r2SCAN+rVV10 with HSE06 band edges gives $\mathrm{F_{Te}}$ in Mg$_{2}$Cd$_{2}$Te$_{3}$Se (C2) (Wyckoff position 2a at (0, 0.26, 0), chemical potentials most favourable to the defect) a formation energy with Fermi level at valence band top (charge +1) of 0.20 eV and a formation energy with Fermi level at valence band top (charge -1) of 3.33 eV.

r2SCAN+rVV10 gives the (103) surface of Cu2BeGeTe4 (I-4) (ending in Te over Cu, Te and Ge, from the bulk band edges) an electron affinity of 4.98 eV.

DFT-r2SCAN gives the YbCuW$_{2}$O$_{8}$ (001) surface (P2/c) (top layer half a layer of YbCu, then O) an outer atoms move out from slab middle (Cu) of -1.03 Å and an outer atoms move out from slab middle (Yb) of -0.36 Å.

DFT-r2SCAN predicts that the Mg$_{2}$Rh$_{3}$Te (10$\bar{1}$0) surface (P$\bar{3}$m1) (top layer half a layer of RhTe, then MgRh) has a surface energy of 1.07 J/m2.